formula & case & method & remark & energy relative to the polar Pca21 phase [meV per formula unit] \\
\hline
HfO$_2$ in the centrosymmetric orthorhombic Pbcn structure with tantalum substituting for 12.5% of the cations and nitrogen for 6.25% of the anions & zero stress, one Hf$_{28}$Ta$_4$O$_{60}$N$_4$ special quasirandom structure (SQS) & r2SCAN meta-GGA & not checked against measurements & 5.9 \\
tetragonal (P42/nmc) Hf0.5Zr0.5O2 with Al on 12.5% of the cation sites and Ta on 12.5% of the cation sites & stress-free, one quasi-random Hf12Zr12Al4Ta4O64 cell & DFT (PBEsol) & the same calculation in r2SCAN+rVV10 missed its lab check; the tetragonal cell is distorted, and is tetragonal only on average & -8.1 \\
lutetium and niobium co-doped Hf$_{0.5}$Zr$_{0.5}$O$_2$, monoclinic P21/c polymorph, 12.5% and 12.5% of cation sites respectively & zero stress, one Hf$_{12}$Zr$_{12}$Lu$_4$Nb$_4$O$_{64}$ special quasirandom structure (SQS) & DFT-LDA & not checked against measurements & -34.1 \\
antipolar orthorhombic (Pbca) ZrO2 with La on 12.5% of the cation sites and compensating vacancies on 3.12% of the O sites & stress-free, one quasi-random Zr28La4O62 cell & DFT (PBEsol) & not checked against measurements; the polar phase is strongly distorted & 3.1 \\
antipolar orthorhombic (Pbca) ZrO2 with Y on 12.5% of the cation sites and compensating vacancies on 3.12% of the O sites, with the dopants filling adjacent cation planes in turn, normal to the polar phase's b axis & stress-free, Zr28Y4O62 cell & r2SCAN meta-GGA & not checked against measurements; the polar phase is strongly distorted & 0.8 \\
monoclinic (P21/c) ZrO2 with Cr on 6.25% of the cation sites and compensating vacancies on 1.56% of the O sites & stress-free, one quasi-random Zr30Cr2O63 cell & HSE06 on r2SCAN+rVV10 geometries & not checked against measurements & -63.9 \\
(Sc, F)-codoped HfO$_2$ in the antipolar Pbca structure (12.5% cation and 6.25% anion substitution, respectively) & zero stress, one Hf$_{28}$Sc$_4$O$_{60}$F$_4$ special quasirandom structure (SQS) & HSE06 on r2SCAN+rVV10 geometries & not checked against measurements & -9.3 \\
antipolar Pbca phase of Hf$_{0.5}$Zr$_{0.5}$O$_2$ with 3.12% of the cations replaced by La, another 3.12% by Sc and 1.56% of the O atoms removed for charge compensation & zero stress, one Hf$_{15}$Zr$_{15}$LaScO$_{63}$ special quasirandom structure (SQS) & r2SCAN meta-GGA & not checked against measurements & -12.2 \\
Y-doped monoclinic HfO$_2$ (P21/c) with Y on 6.25% of cation sites and charge-compensating vacancies on 1.56% of O sites & zero stress, one Hf$_{30}$Y$_2$O$_{63}$ special quasirandom structure (SQS) & DFT-LDA & not checked against measurements & -38.1 \\
antipolar Pbca phase of Hf$_{0.5}$Zr$_{0.5}$O$_2$ with 6.25% of the cations replaced by Al, another 3.12% by Ce and 1.56% of the O atoms removed for charge compensation & zero stress, one Zr$_{15}$Hf$_{14}$Al$_2$CeO$_{63}$ special quasirandom structure (SQS) & HSE06 on r2SCAN+rVV10 geometries & not checked against measurements & -1.2 \\
monoclinic (P21/c) HfO$_2$ with Gd on 3.12% of cation sites and F on 1.56% of anion sites & zero stress, one Hf$_{31}$GdO$_{63}$F special quasirandom structure (SQS) & DFT-LDA & not checked against measurements & -45.1 \\
Ti-doped Pbcn HfO$_2$ (6.25 cat.% Ti) & zero stress, one Hf$_{30}$Ti$_2$O$_{64}$ special quasirandom structure (SQS) & DFT-LDA & not checked against measurements & 102.2 \\